DFT results

Crystal	Space group	Case	Theory	Remark	Result
GaB3N2P2	-	sheet	r²SCAN	-	mean 2D Young's modulus 192.9 N/m
ZrCuSn	Pnma	-	PET-OMAD-S (machine-learned potential)	-	ΔE_f -0.46 eV/atom
tetragonal AlV2	I4/mcm	-	HSE06	-	calculated band-gap energy 0.00 eV
orthorhombic CdPb3SSe3	Imm2	+2% axial strain along [100] at fixed cross-section	rVV10	-	strain energy per atom 2.880 meV/atom; uniaxial stress σ (positive in tension) 1.606 GPa
rhombohedral Sn3Si2	R3m	-	PBEsol	-	atomic volume 28.4 Å3/atom
AlSiO3	P-31m	+0.5% biaxial strain in the (0001) plane	QSGW	-	calculated minimum direct band gap 9.438 eV
rhombohedral YSc2Se	R3m	-	PET-MAD-S 1.6 (machine-learned potential)	-	c44 40.92 GPa; Poisson's ratio (Hill) 0.232; longitudinal wave velocity of the polycrystalline aggregate 5.095 km s⁻¹; isotropic aggregate V_S 3.010 km s⁻¹; Θ_D (elastic) 337.5 K
rhombohedral CrB3	R-3m	in the MoB3 lattice	r²SCAN	-	c44 129.7 GPa; Poisson's ratio (Hill) 0.124; longitudinal wave velocity of the polycrystalline aggregate 9.244 km s⁻¹; isotropic aggregate V_S 6.054 km s⁻¹; Θ_D (elastic) 943.7 K
Co2Sn3	P-4c2	-1% biaxial strain in the (001) plane	PBEsol	-	lattice strain perpendicular to the (001) planes 0.953 %
InGa6Sb7	R3m	-	PET-OMat-S (machine-learned potential)	-	ΔE_f -0.13 eV/atom
tetragonal Au2MgSiSe4	I-42m	-	rev-vdW-DF2	-	ΔE_f -0.33 eV/atom
orthorhombic AuSi6F5	Cmcm	-	LC-ωPBE	doubtful	calculated band-gap energy 4.84 eV
tetragonal IrTaGe	P-42m	-	r²SCAN	-	c33 282.1 GPa; c44 82.15 GPa; Poisson's ratio (Hill) 0.326; longitudinal wave velocity of the polycrystalline aggregate 4.739 km s⁻¹; isotropic aggregate V_S 2.408 km s⁻¹; Θ_D (elastic) 305.1 K
orthorhombic RuMn5	Amm2	-	MACE-MPA-0 (machine-learned potential)	-	lowest q = 0 optical phonon frequency ν_opt (minus sign if imaginary) 99.42 1/cm
orthorhombic Al8Cu3Ti	C222	at 3 GPa	AM05	-	density of states within about 0.4 eV of the Fermi energy 0.403 states/eV per atom
tetragonal Bi2Mg2RbCs	P4mm	-	r²SCAN	without LO-TO splitting	highest phonon wavenumber at q = 0 (without LO–TO splitting) 242 1/cm
orthorhombic Pt4ZrHfSc2La2	C222	-	OFR2	-	atomic volume 22.5 Å3/atom
orthorhombic Cd4Te3S	Amm2	-	PBEsol	doubtful: two programs disagree under PBEsol	atomic volume 33.3 Å3/atom
rhombohedral TiMn2ZnO6	R3	-	revPBE0	-	maximum spin magnetic moment on a single atom 4.330 μ_B
tetragonal Cu2SrO2	I4_1/amd	+2.25% axial strain along [110] at fixed cross-section	HSE06	-	average electron effective mass 0.38 m₀
hexagonal AlIrLu	P-62m	biaxial ε_∥ = -2.4%, (0001) plane	r2SCAN+SOC	-	density of states within about 0.2 eV of the Fermi energy 0.674 states/eV per atom; strain energy per atom 4.310 meV/atom; mean in-plane stress (negative in compression) -1.796 GPa
monoclinic Be2Si2P3As	C2	-	SCAN+rVV10	-	average electron effective mass 0.33 m₀
tetragonal Ta2AlTiO8	I-4	-	SevenNet-l3i5 (machine-learned potential)	-	c11 432.5 GPa; c12 205.4 GPa; c13 152.0 GPa; c33 316.2 GPa; c44 -45.37 GPa
trigonal PdMn5	P-3m1	-	N12	doubtful	density of states within about 0.2 eV of the Fermi energy 1.473 states/eV per atom